Calculations on the gas-phase reaction SnH2(OMe2) → SnH2 + Me2O with a collision-limit estimate on ωB97M(2)//PBE0-D3(BJ) (remark: not checked against measurements) yield an upper limit of log10 k∞ (k∞ in s⁻¹) at 200 °C of 9.3, an upper limit of log10 k∞ (k∞ in s⁻¹) at 300 °C of 10.6 and an upper limit of log10 k∞ (k∞ in s⁻¹) at 400 °C of 11.4.

With a collision-limit estimate on r2SCAN-D4//PBE0-D3(BJ), we obtain for the gas-phase reaction ZrCp(NMe2)3 → Zr(NMe2)3 + Cp (remark: not checked against measurements) an upper limit of log10 k∞ (k∞ in s⁻¹) at 200 °C of -21.4, an upper limit of log10 k∞ (k∞ in s⁻¹) at 300 °C of -14.2 and an upper limit of log10 k∞ (k∞ in s⁻¹) at 400 °C of -9.1.

Calculations on the gas-phase reaction AlMe2(OMe) → AlMe2 + OMe with a collision-limit estimate on r2SCAN-D4//PBE0-D3(BJ) (remark: not checked against measurements) yield an upper limit of log10 k∞ (k∞ in s⁻¹) at 200 °C of -32.3, an upper limit of log10 k∞ (k∞ in s⁻¹) at 300 °C of -23.5 and an upper limit of log10 k∞ (k∞ in s⁻¹) at 400 °C of -17.3.

With a collision-limit estimate on r2SCAN-D4//PBE0-D3(BJ), we obtain for the gas-phase reaction HfF2(OH)2 → HfF(OH)2 + F (remark: not checked against measurements) an upper limit of log10 k∞ (k∞ in s⁻¹) at 200 °C of -56.0, an upper limit of log10 k∞ (k∞ in s⁻¹) at 300 °C of -43.4 and an upper limit of log10 k∞ (k∞ in s⁻¹) at 400 °C of -34.5.

Calculations on the gas-phase reaction [BH2(NEtMe)]2 → 2 BH2(NEtMe) with a collision-limit estimate on CCSD(T)//PBE0-D3(BJ) (remark: not checked against measurements) yield an upper limit of log10 k∞ (k∞ in s⁻¹) at 200 °C of 11.9.

Calculations on the gas-phase reaction TiF3(OH) → TiF2(OH) + F with a collision-limit estimate on ωB97M-V//PBE0-D3(BJ) (remark: not checked against measurements) yield an upper limit of log10 k∞ (k∞ in s⁻¹) at 200 °C of -42.6, an upper limit of log10 k∞ (k∞ in s⁻¹) at 300 °C of -32.2 and an upper limit of log10 k∞ (k∞ in s⁻¹) at 400 °C of -24.8.

With a collision-limit estimate on PBE0-D3(BJ), we obtain for the gas-phase reaction Rh(allyl)(cod) → Rh(cod) + allyl (cod: 1,5-cyclooctadiene) (remark: not checked against measurements) an upper limit of log10 k∞ (k∞ in s⁻¹) at 200 °C of -13.3, an upper limit of log10 k∞ (k∞ in s⁻¹) at 300 °C of -7.5 and an upper limit of log10 k∞ (k∞ in s⁻¹) at 400 °C of -3.4.

With a collision-limit estimate on ωB97M(2)//PBE0-D3(BJ), we obtain for the gas-phase reaction BiCl3 → BiCl2 + Cl (remark: not checked against measurements) an upper limit of log10 k∞ (k∞ in s⁻¹) at 200 °C of -15.8, an upper limit of log10 k∞ (k∞ in s⁻¹) at 300 °C of -10.1 and an upper limit of log10 k∞ (k∞ in s⁻¹) at 400 °C of -6.1.

Calculations on the gas-phase reaction In(hfac)3 → In(hfac)2 + hfac (hfac: hexafluoroacetylacetonato) with a collision-limit estimate on r2SCAN-D4//PBE0-D3(BJ) (remark: not checked against measurements) yield an upper limit of log10 k∞ (k∞ in s⁻¹) at 200 °C of -20.0, an upper limit of log10 k∞ (k∞ in s⁻¹) at 300 °C of -12.6 and an upper limit of log10 k∞ (k∞ in s⁻¹) at 400 °C of -7.5.

Calculations on the gas-phase reaction ZrCp(OtBu)3 → ZrCp(OtBu)2 + OtBu with a collision-limit estimate on PBE0-D3(BJ) (remark: not checked against measurements) yield an upper limit of log10 k∞ (k∞ in s⁻¹) at 200 °C of -28.0, an upper limit of log10 k∞ (k∞ in s⁻¹) at 300 °C of -19.5 and an upper limit of log10 k∞ (k∞ in s⁻¹) at 400 °C of -13.6.

With a collision-limit estimate on ωB97M(2)//PBE0-D3(BJ), we obtain for the gas-phase reaction Ga(NCO)3 → Ga(NCO)2 + NCO (remark: not checked against measurements) an upper limit of log10 k∞ (k∞ in s⁻¹) at 200 °C of -27.2, an upper limit of log10 k∞ (k∞ in s⁻¹) at 300 °C of -19.1 and an upper limit of log10 k∞ (k∞ in s⁻¹) at 400 °C of -13.5.

Calculations on the gas-phase reaction Al(EtCp)3 → Al(EtCp)2 + EtCp with a collision-limit estimate on ωB97M-V//PBE0-D3(BJ) (remark: not checked against measurements) yield an upper limit of log10 k∞ (k∞ in s⁻¹) at 200 °C of -9.3, an upper limit of log10 k∞ (k∞ in s⁻¹) at 300 °C of -4.0 and an upper limit of log10 k∞ (k∞ in s⁻¹) at 400 °C of -0.2.